DFT results

According to HSE06 ΔSCF on r2SCAN+rVV10 geometries, a Cl atom (in AlCl2; bonded to Al, and to Hf of the surface; accepting an H bond from O) of reacted AlCl3 (split into AlCl2 (on Hf and O) and Cl (on Hf)) on hydroxylated monoclinic HfO2 (001) facet with 7.6 μ-OH groups per nm² (adsorption density 0.95 nm⁻²) (remark: its lab check passed, but had no case like this; other products may be lower) has a Cl 2p3/2 binding energy (referenced to the vacuum level of the adsorbate-free surface, calibrated to one measured line) of 203.91 eV.